First-principles data

Q: What does r²SCAN give for neutral H_i in tetragonal La2CoNiN (space group P4/mmm, no. 123) (30-atom cell) (remark: doubtful: the cells may differ in a second way, such as a distortion that only some of them made, so their differences needn't come from the stated change)?
A: The electronic density of states near the Fermi level (within about 0.4 eV) is 0.625 states/eV per atom.

Task: estimate the r²SCAN result for Si substituting for In in Ir3InAl2 (space group P4/mmm) (1 in 4) (remark: doubtful).
Answer: electronic density of states near the Fermi level (within about 0.4 eV) 0.219 states/eV per atom

Task: estimate the HSE06 result for neutral Va_Zn (site 6 of 6) in monoclinic Zn6S2SeTe3 (space group Cm, no. 8) (36-atom cell, from the pure elements) (remark: doubtful: it includes the strain energy of another functional's geometry).
Answer: formation energy E_f 3.0 eV

Q: What does HSEsol give for the (010) orthorhombic Y3GaSe2 surface (space group Immm, no. 71) (11.5 Å film)?
A: The electronic density of states near the Fermi level (within about 0.2 eV) is 0.227 states/eV per atom.

Q: What does SG4 give for neutral Va_Ge (site 3 of 10) in trigonal Ge10Si3C3 (space group P3m1, no. 156) (48-atom cell) (remark: doubtful: a label or description may not fit the structure that was computed)?
A: The electronic density of states near the Fermi level (within about 0.4 eV) is 0.183 states/eV per atom.

Task: estimate the GGA-PBEsol result for Ga_Nb in monoclinic YNbO4 (1 in 4).
Answer: net magnetic moment of the simulation cell (spin only) 2 Bohr magnetons and largest atomic spin magnetic moment 0.438 Bohr magnetons

Q: What does GGA-PBEsol give for the (010) monoclinic Nb2NiAs surface (space group P21/m, no. 11) (5.4 Å film)?
A: The electronic density of states near the Fermi level (within about 0.2 eV) is 0.930 states/eV per atom.

Task: estimate the LDA result for Tl_Cs in triclinic CsHIF7 (space group P-1, no. 2) (1 in 4).
Answer: calculated largest E_g near the Fermi energy 4.733 eV and calculated HOMO-LUMO gap 4.733 eV

Q: What does HSE06 give for the (110) surface of Pt10GeSi4 (space group C2/m) (10.7 Å film)?
A: The calculated band gap is 0.0 eV.

Task: estimate the GGA-PBEsol result for orthorhombic Zr2PtSi2 (space group Immm, no. 71).
Answer: formation energy from the elements -1.1 eV/atom

Task: estimate the GGA-PBEsol result for the (10-10) hexagonal WRh3 surface (space group P63/mmc, no. 194) (4.7 Å film).
Answer: surface energy γ 2.8 J/m²

Task: estimate the r²SCAN result for orthorhombic Ca2CdCuO4 (space group Cmmm, no. 65).
Answer: ρ 5.114 g/cm³, mean NN distance 2.105 Å, average distance from Cu to its 4 nearest neighbors 1.955 Å and average distance from Cd to its 4 nearest neighbors 2.121 Å

Q: What does GGA-PBEsol give for a (110) film of Ti3W2Zn (about 9 Å thick, with Hf for the outermost Ti)?
A: The workfunction is 4.5 eV.

Task: estimate the PET-OMAD-S (machine-learned potential) result for orthorhombic Ag3Pd3InSb (space group Imm2, no. 44).
Answer: maximum zone-centre vibrational frequency of the computational cell 171.8 1/cm

Task: estimate the LDA result for neutral Va_Sn in hexagonal SnGe2C (space group P-6m2, no. 187) (32-atom cell, from the pure elements) (remark: doubtful: it includes the strain energy of another functional's geometry).
Answer: formation energy E_f 3.8 eV

Q: What does r2SCAN+SOC give for neutral Va_La in hexagonal La2CuZnSi2 (space group P-6m2, no. 187) (24-atom cell, from the pure elements)?
A: The formation energy E_f is 4.1 eV.